Within r2SCAN+rVV10, Tl5PaS6 in C2/m is found to have a plasma energy of 1.83 eV, a root-mean-square Fermi velocity of 2.39 ×10⁵ m/s, a ρ_0 × λ of 38.1 ×10⁻¹⁶ Ω m², a min. plasma freq. of 1.32 eV, an ω_p,max of 2.30 eV and a figure of merit ρλ along the optimal transport axis of 26.4 ×10⁻¹⁶ Ω m².

Within r²SCAN, Sc3AgC in Pm-3m is found to have a N(E_F) of 0.60 per eV per atom.

monoclinic GaTi₂V₂ in C2/m was studied in r²SCAN, where its bulk resistivity times mean free path along the axis where the product is largest equals 29.1 ×10⁻¹⁶ Ω m².

KPt4Ge4 in I422 was studied in r²SCAN, where its real part of the relative permittivity at 633 nm equals 18 and its ε_2 at 633 nm equals 15.

Within r²SCAN, monoclinic Cl₃Cs₃O₈S₂Sn₂ in C2/m is found to have a shortest S–O distance of 1.46 Å, a shortest Sn–O distance of 2.23 Å, a shortest Sn–Cl distance of 2.52 Å and a shortest Cs–O distance of 3.04 Å.

Within r²SCAN, V8Mo4Cr in C2/m is found to have a N(E_F) of 1.03 per eV per atom.

Within r²SCAN, Sc3Ga4 in Immm is found to have a plasma energy of 3.67 eV, a root-mean-square Fermi velocity of 4.48 ×10⁵ m/s, a ρ_0 × λ of 17.3 ×10⁻¹⁶ Ω m², a min. plasma freq. of 1.90 eV, an ω_p,max of 5.05 eV and a figure of merit ρλ along the optimal transport axis of 10.0 ×10⁻¹⁶ Ω m².

Within r2SCAN+rVV10, orthorhombic F₆In₂Si in Fmmm is found to have an electron effective mass m* of 1.00 m0.

tetragonal AsPt₈Zn₂ in P4/mmm was studied in r²SCAN, where its real part of the relative permittivity at 633 nm equals -12 and its ε_2 at 633 nm equals 33.

Within r²SCAN, trigonal PtSr₂Zn₆ in P3̄m1 is found to have a free-carrier plasma energy without interband screening of 4.62 eV, a minimum Drude plasma frequency over polarization directions of 4.35 eV, a position of the lowest plasmon resonance of 11.05 eV, a localized surface plasmon resonance quality factor −ε_1/ε_2 at 633 nm of 0.84, an absorptance averaged over the solar spectrum in the opaque limit of 28 % and a visible light transmittance of a 10 nm film of 27 %.

monoclinic O₈P₂V₃ in P2₁/c was studied in r2SCAN+U, where its average Bader charge of V equals 1.57 e, its average Bader charge of P equals 3.86 e and its average Bader charge of O equals -1.55 e.

YRhAl11 in C2/m was studied in r²SCAN, where its main component V_zz of the EFG tensor at Y equals -1.86 ×10²¹ V/m², its asymmetry parameter of the electric field gradient at Y equals 0.30, its main component V_zz of the EFG tensor at Rh equals -0.91 ×10²¹ V/m² and its asymmetry parameter of the electric field gradient at Rh equals 0.98.

tetragonal LaPt₂Sc₂ in I4/mmm was studied in r²SCAN, where its ε_2^inter(0.5 eV) equals 49, its ε_2^inter(0.75 eV) equals 38, its ε_2^inter(1 eV) equals 30, its ε_2^inter(1.25 eV) equals 28, its ε_2^inter(1.5 eV) equals 31 and its ε_2^inter(2 eV) equals 13.

Within r²SCAN, monoclinic As₄Fe₃Pd in Pm is found to have a per-atom electron population of the occupied As(4p) states of 3.6 and a DOS-weighted average of E − E_F over occupied As 4p states of -4.39 eV.

tetragonal Ca₂MgNP in P4/mmm was studied in r²SCAN, where its average Bader charge of Ca equals 1.41 e, its average Bader charge of Mg equals 1.61 e, its average Bader charge of P equals -2.18 e and its average Bader charge of N equals -2.25 e.

K6InF12 in R-3 was studied in r²SCAN, where its electron density-of-states effective mass equals 6.0 m0, its electron effective density of states (Nc) at room temperature equals 3.7e+20 cm^-3, its ΔE to next CB (same spin) equals 0.00 eV, its opposite-spin CB edge relative to the overall CB minimum equals 4.87 eV, its hole effective mass m_h* equals 26 m0 and its hole DOS effective mass equals 23 m0.